compound	case	theory	average Fermi velocity [×10⁵ m/s]
Cu3Au-type NaPb3	r2SCAN-relaxed structure	LAK	10.8